Within GFN1-xTB (tight binding), ordered Sn0.25Si0.25Ge0.5 (space group R3m) (under uniaxial strain of +1.6% in the [0001] direction, other dimensions fixed) is found to have a strain-induced change in total energy of 2.459 meV/atom and a uniaxial normal stress (compression negative) of 1.826 GPa.
Ti4N4SO (space group Cm) (shear strain of +3.38% between the [001] and [010] directions) was studied in PET-OMat-S (machine-learned potential), where its strain-induced change in total energy equals 1.125 meV/atom and its shearing stress equals 0.632 GPa.
T′-La2CuO4 (space group I4/mmm) (+1.2% [110] uniaxial strain) was studied in PET-OMat-S (machine-learned potential), where its strain-induced change in total energy equals 1.518 meV/atom and its uniaxial normal stress (compression negative) equals 2.786 GPa.
zinc-blende AlN (+1.5% biaxial strain parallel to (111)) was studied in PBEsol, where its strain-induced change in total energy equals 6.893 meV/atom and its ⟨σ_∥⟩ (tension positive) equals 6.995 GPa.
Within r2SCAN, a 2D sheet of ordered MoS1.5Se0.5 (in-plane strain: -1.2%, biaxial) is found to have a strain-induced change in total energy of 4.953 meV/atom and an avg. in-plane σ_2D (tension > 0) of -2.117 N/m.
ordered Hg0.25Zn0.75S0.5Te0.5 (space group P3m1) (under biaxial strain of -3% in the (0001) plane, other dimensions fixed) was studied in PBEsol, where its strain-induced change in total energy equals 20.20 meV/atom and its ⟨σ_∥⟩ (tension positive) equals -4.433 GPa.
Within PET-OMat-S (machine-learned potential), Ge5Si3 (space group P3m1) (+1.2% biaxial strain in the (0001) plane) is found to have a strain-induced change in total energy of 3.341 meV/atom and a ⟨σ_∥⟩ (tension positive) of 1.938 GPa.
ordered Ga0.75Al0.25P0.5As0.5 (space group Pm) (+0.8% biaxial strain parallel to (001)) was studied in PBE, where its strain-induced change in total energy equals 1.254 meV/atom and its ⟨σ_∥⟩ (tension positive) equals 1.213 GPa.
Within optB88-vdW, TaNbRu2 (space group P4/mmm) (+0.8% biaxial strain in the (001) plane) (remark: doubtful) is found to have a strain-induced change in total energy of 1.994 meV/atom.
4H-SiC (space group P6_3mc) (+3% biaxial strain parallel to (0001)) was studied in LDA, where its strain-induced change in total energy equals 33.15 meV/atom and its ⟨σ_∥⟩ (tension positive) equals 16.57 GPa.
PtNiS2 (space group Pmmm) (+3% biaxial strain parallel to (001)) was studied in SevenNet-l3i5 (machine-learned potential), where its strain-induced change in total energy equals 12.05 meV/atom and its ⟨σ_∥⟩ (tension positive) equals 3.694 GPa.
Within PET-OMat-S (machine-learned potential), InAg3O2 (space group Cmce) (-1.5% biaxial strain in the (100) plane) (remark: doubtful: it relaxed to a cell whose proportions differ from the given one's by over 8%) is found to have a strain-induced change in total energy of 0.839 meV/atom and a ⟨σ_∥⟩ (tension positive) of -0.356 GPa.
LaMn2Si2 (space group I4/mmm) (-3% biaxial strain parallel to (001)) was studied in PET-OMat-S (machine-learned potential), where its strain-induced change in total energy equals 16.30 meV/atom and its ⟨σ_∥⟩ (tension positive) equals -5.221 GPa.
Co4GeSi3 (space group R3) (+1% uniaxial strain along [11-20]) was studied in GFN1-xTB (tight binding), where its strain-induced change in total energy equals 0.705 meV/atom and its uniaxial normal stress (compression negative) equals 1.906 GPa.
Within PET-OMAD-S (machine-learned potential), NbW2Si6 (space group C222) (+1% [100] uniaxial strain) is found to have a strain-induced change in total energy of 1.323 meV/atom and a uniaxial normal stress (compression negative) of 3.082 GPa.
TaPO5 (space group C2/c) (-3.6% biaxial strain in the (100) plane) was studied in PBEsol, where its strain-induced change in total energy equals 22.82 meV/atom and its ⟨σ_∥⟩ (tension positive) equals -7.812 GPa.
Within r2SCAN, ordered Cd0.5Zn0.5O (space group R3m) (+3% biaxial strain parallel to (10-10)) is found to have a strain-induced change in total energy of 11.65 meV/atom and a ⟨σ_∥⟩ (tension positive) of 4.554 GPa.
rock-salt TiC (under biaxial strain of +3% in the (111) plane, other dimensions fixed) was studied in MEAM (force field), where its strain-induced change in total energy equals 32.05 meV/atom and its ⟨σ_∥⟩ (tension positive) equals 14.81 GPa.
Within PBEsol, AgCu3In2 (space group Amm2) (+1.2% biaxial strain parallel to (001)) (remark: doubtful) is found to have a strain-induced change in total energy of 1.901 meV/atom.
WRu3O8 (space group P2/m) (+1.5% biaxial strain parallel to (001)) was studied in PET-MAD-S 1.6 (machine-learned potential), where its strain-induced change in total energy equals 2.959 meV/atom and its ⟨σ_∥⟩ (tension positive) equals 3.079 GPa.
A sheet of Hf2SnS3Se3 (-1.5% biaxial strain in its plane) was studied in PET-MAD-S 1.6 (machine-learned potential), where its strain-induced change in total energy equals 4.565 meV/atom and its avg. in-plane σ_2D (tension > 0) equals -1.253 N/m.
ordered CdSe0.5S0.5 (space group Pmn2_1) (+0.5% biaxial strain parallel to (001)) was studied in PBE, where its strain-induced change in total energy equals 0.119 meV/atom and its ⟨σ_∥⟩ (tension positive) equals 0.219 GPa.
Within PET-OMat-S (machine-learned potential), Sc5Al2N7 (space group C2/m) (-1% biaxial strain parallel to (001)) is found to have a strain-induced change in total energy of 3.086 meV/atom and a ⟨σ_∥⟩ (tension positive) of -4.673 GPa.
Within PBEsol, ordered ScIn0.5Ga0.5O3 (space group Cm) (+2.4% biaxial strain parallel to (001)) is found to have a strain-induced change in total energy of 9.123 meV/atom and a ⟨σ_∥⟩ (tension positive) of 5.290 GPa.
ordered In0.5Ga0.5Se0.25Te0.75 (space group Fmm2) (shear strain of +1.8% between the [010] and [100] directions) was studied in SevenNet-l3i5 (machine-learned potential), where its strain-induced change in total energy equals -0.017 meV/atom and its shearing stress equals 0.014 GPa.
YScInN3 (space group I4mm) (+3% biaxial strain parallel to (110)) was studied in PBE, where its strain-induced change in total energy equals 18.35 meV/atom and its ⟨σ_∥⟩ (tension positive) equals 6.842 GPa.
MnZrO3 (space group R-3) (-1.6% [1-100] uniaxial strain) was studied in rigid-ion Morse (force field), where its strain-induced change in total energy equals 1.965 meV/atom and its uniaxial normal stress (compression negative) equals -3.076 GPa.
Within GFN1-xTB (tight binding), GeSi3 (space group R3m) (+2.4% biaxial strain in the (0001) plane) is found to have a strain-induced change in total energy of 12.95 meV/atom and a ⟨σ_∥⟩ (tension positive) of 3.648 GPa.
Within PET-OMAD-S (machine-learned potential), Ir3Pt (space group Cmmm) (+1.6% [100] uniaxial strain) is found to have a strain-induced change in total energy of 5.044 meV/atom and a uniaxial normal stress (compression negative) of 6.910 GPa.
Within PET-MAD-S 1.6 (machine-learned potential), Ge2CO6 (space group C2) (shear strain of +3% between the [010] and [100] directions) is found to have a strain-induced change in total energy of 1.179 meV/atom and a shearing stress of 1.071 GPa.
Within PBE, cristobalite-type BPO4 (space group I-4) (+1% uniaxial strain along [100]) is found to have a strain-induced change in total energy of 0.191 meV/atom and a uniaxial normal stress (compression negative) of 1.174 GPa.
Within PET-OMAD-S (machine-learned potential), ordered Ta0.6Nb0.4N (space group Amm2) (-1% biaxial strain parallel to (001)) is found to have a strain-induced change in total energy of 4.758 meV/atom and a ⟨σ_∥⟩ (tension positive) of -7.108 GPa.